r2SCAN+rVV10 gives polar orthorhombic (Pca21) ZrO2 with Ce on 6.25% of the cation sites (clamped to the polar phase's (111) plane at +2% biaxial strain, in its own lowest orientation, one quasi-random Zr30Ce2O64 cell) a CN_eff(Ce) of 6.6, a mean bond length of cerium atoms of 2.275 angstrom, a CN_eff(Zr) of 6.6, a mean bond length of zirconium atoms of 2.156 angstrom, a CN_eff(O) of 3.3 and a mean bond length of oxygen atoms of 2.162 angstrom.
RPBE-D3//r2SCAN+rVV10 predicts that RuO<sub>4</sub> precursor or reactant on a fluorinated hexagonal wurtzite ZnO(10-10) surface with 11.9 fluorine atoms per nm² (associative (non-dissociative) adsorption at 0.75 nm⁻²) (remark: not checked against measurements; the surface is metastable, as it has a lower form) has an adsorption energy, negative when adsorption is favourable of -0.29 eV.
r²SCAN gives the (30-32)[1-210] symmetric tilt grain boundary in AlB2-type TiB2 (remark: not checked against measurements) a grain boundary energy per unit area of 2.737 J m-2 and a volume expansion per unit grain boundary area of 0.02 angstrom.
harmonic transition-state theory on RPBE//rev-vdW-DF2 gives decomposition of adsorbed W(C<sub>2</sub>H<sub>5</sub>)F<sub>4</sub> to adsorbed WF<sub>4</sub> and adsorbed C<sub>2</sub>H<sub>5</sub> on the W(110) surface a decadic logarithm of the forward rate coefficient in s⁻¹ at 200 °C of 8.1, a decadic logarithm of the forward rate coefficient in s⁻¹ at 300 °C of 8.9, a decadic logarithm of the forward rate coefficient in s⁻¹ at 400 °C of 9.4 and a log₁₀(k_−1/s⁻¹), reverse step, per site with θ = 1 for each reacting adsorbate, T = 300 °C of 2.5.